compound, system, theory, remark, "lower estimate of log10 of the relative uptake rate, Ru(0001) vs. AlN, at T = 150 °C", "lower estimate of log10 of the relative uptake rate, Ru(0001) vs. AlN, at T = 250 °C", "lower estimate of log10 of the relative uptake rate, Ru(0001) vs. AlN, at T = 350 °C", "orders of magnitude by which uptake on Ru(0001) is faster than on AlN at 150 °C, upper limit", "orders of magnitude by which uptake on Ru(0001) is faster than on AlN at 250 °C, upper limit", "orders of magnitude by which uptake on Ru(0001) is faster than on AlN at 350 °C, upper limit"
pristine Ru(0001) vs. AlN(0001) (top Al layer capped with 75% NH₂ and 25% NH₃), "initial uptake of (1,3-cyclohexadiene)(p-cymene)ruthenium with no inhibitor, precursor supplied at 10 Pa", transition-state theory on rev-vdW-DF2//r2SCAN+rVV10 (no better than guessing on published processes), "this method missed its lab check on sticking probabilities; first steps on ideal surfaces, not a film's selectivity; the limits are for a further step that takes 1 s or no time; this approach missed its lab check on selectivity; uptake on AlN is rough; uptake on Ru(0001) may be too high", 23.8, 20.4, 18.1, 28.4, 25.8, 22.6